Calculated properties

compound, space group, method, calculated direct band gap [eV]
tetragonal ZnCdMgAs₂, No. 142, HSE, 0.97
monoclinic MoFePb₂O₆, No. 12, r²SCAN+U, 0.78
orthorhombic MgSi₂O₅, No. 37, r²SCAN, 5.78
Ga2Te3, Cc, HSE, 1.51